First-principles data

| formula | space group | method | volume [Å^3/atom] |
|---|---|---|---|
| Y2Pt2Ga3 | C2/m | PBEsol | 19 |
| IrSiP | Pmn21 | PET-OMat-S (machine-learned potential) | 15 |